Calculated properties

r2SCAN-D4//ωB97X-D3(BJ) predicts that gaseous NiHF (name: fluorohydridonickel) (remark: not checked against measurements) has an AIE (cation rearranges) of 8.73 eV, a vertical electron affinity of 1.87 eV, an adiabatic electron affinity (AEA) of 1.94 eV and an anion VDE of 2.09 eV.
rev-vdW-DF2 on r2SCAN+rVV10 geometries gives the reaction P=O + NH3 → P(NH2)-OH of one molecule with one P=O bond in phosphosilicate glass with one P to eight Si (modelled as Si32P4O74) (at one 1.46 Å bond picked as typical, with the attacked P bonded to O at 1.46, O at 1.55, O at 1.57 and O at 1.58 Å, and the double bond's O to 1 P) (remark: the same calculation in r2SCAN+rVV10 missed its lab check on reaction energies; the glass is a bond-switching model) a reaction energy ΔE referenced to the isolated molecule and the bare glass, negative if favorable of 0.69 eV.
DFT (r2SCAN) predicts that a free-standing 0.72 nm thick (100) film of NiSi2 (space group Fm-3m) (5 atomic layers, both faces Si-terminated) has a separation of atomic planes 1 and 2 from the top after relaxation of 1.468 Å, a separation of atomic planes 2 and 3 from the top after relaxation of 1.274 Å and a separation of atomic planes 3 and 4 from the top after relaxation of 1.274 Å.
rev-vdW-DF2 on r2SCAN+rVV10 geometries gives the reaction Al-O + CH3OH → Al-OCH3 + H-O of one molecule with one Al-O bond in non-crystalline Al2O3 (at one 1.73 Å bond picked for a low transition state, with the attacked Al bonded to 4 O, and the leaving O to 3 Al at angles of 127° and 134° to the bond) (remark: barely checked against measurements; a learned potential made the glass; other bonds change too; probably about 0.2 eV too low, to judge by coupled cluster on molecules; the search is unsure in glasses with a metal; includes the molecule's move from another atom, where it may react more easily; the attacked bond doesn't fully break) a reaction barrier measured from the molecule's most stable state beside the bond of 0.35 eV.
harmonic transition-state theory on RPBE//rev-vdW-DF2 gives the reaction Mo(N(CH3)2)4* → Mo(N(CH3)2)3* + N(CH3)2* on Mo(110) precovered with 4.6 H per nm² (1.75 nm² cell) (remark: may be too fast, as any rise to the separated fragments isn't counted) a log10 of the rate constant of the forward reaction in s⁻¹ at 200 °C of 10.8, a log10 of the rate constant of the forward reaction in s⁻¹ at 300 °C of 11.1, a log10 of the rate constant of the forward reaction in s⁻¹ at 400 °C of 11.3 and a log10 of the probability of reaction per impinging gas molecule at 300 °C, provided the layer does not block it of -6.5.
DFT (r2SCAN) gives dissolved Ag in TiC (space group Fm-3m) (rich limits set by the pure elements or spontaneous vacancies, ignoring other compounds) (remark: this method missed its lab check) an activation energy for C-vacancy-mediated diffusion at equilibrium under Ti-rich conditions, referenced to the most stable site of 3.00 eV and a Q (V_C mechanism, equilibrium, C-rich, from the most stable site) of 3.80 eV.
r2SCAN ΔSCF on r2SCAN+rVV10 geometries predicts that a surface Ir atom (bonded to 9 Ir, and to Si of the adsorbate; 0.1 Å above the adsorbate-free surface's top heavy atom; one of 3 alike) beside reacted SiCl2 (split into ClSi (on Ir) and Cl (on Ir)) on clean Ir(111) surface (coverage 0.98 per nm²) (remark: its lab check passed, but had no case like this; other products may be lower) has an Ir 4f7/2 binding energy (referenced to the Fermi level, calibrated to one measured line) of 60.40 eV, an Ir 4f7/2 CLS relative to the substrate component of -0.41 eV, an initial-state Ir 4f7/2 chemical shift referenced to the substrate signal of -0.52 eV and a final-state component of the Ir 4f7/2 CLS (referenced to the substrate line) of 0.11 eV.
hybrid DFT (HSE06) gives rock-salt tantalum carbide (remark: not checked against measurements) a spin-summed Fermi surface area of 43.7 Å⁻², a ⟨v_F⟩ of 11.6 ×10⁵ m/s and a DOS at E_F of 0.262 states/(eV atom).
DFT-PBEsol gives P on Ni's site in B2 NiAl (space group Pm-3m) (remark: not checked against measurements) an isotropic elastic dipole (positive for lattice expansion) of 5.4 eV.
HSE06-D3//r2SCAN+rVV10 gives EtOH adsorbed on bare bixbyite In2O3(111) (coverage 0.56 per nm², intact) an adsorption energy (negative if bound) of -1.17 eV.
DFT (r2SCAN) gives wurtzite AlN with In on 8.33% of the cation sites ((0001) film at +1% biaxial strain, one quasi-random Al44In4N48 cell) (remark: not checked against measurements) a c-axis longitudinal acoustic velocity with piezoelectric stiffening of 10.09 km s⁻¹.
r2SCAN on r2SCAN+rVV10 geometries gives a free-standing (001) film of 2 cation layers cut from polar orthorhombic (Pca21) HfO2 (polar axis c, 1×2 cell, with 1 × (O²⁻ added on the positive face and O²⁻ taken off on the negative face) per 52 Å² cell, faces named by its polarization as cut) (remark: not checked against measurements; the film left that phase as it relaxed, and what it became depends on the search) a slab energy in excess of the bulk crystal divided by the total area of both surfaces of 1.433 J/m², an energy with respect to the bulk monoclinic (P21/c) phase of 1233.3 meV per cation and a vacuum level of the positively polarized surface relative to the negatively polarized surface of 0.00 eV.